First-principles data

HgGe3Te4 (Pm-3m)
functional: r2SCAN+rVV10, for the best-conducting or the mean polarisation
remark: above a zero of ε1 at 0.24 eV that is too damped to count
lowest plasmon resonance energy (max-conductivity or avg. polarization): 6.19 eV

thulium rhodium boride (TmRh3B2) (P6/mmm)
functional: r2SCAN, Reuss's bound at 300 K
r2SCAN Reuss-averaged bulk modulus at room temperature: 220.2 GPa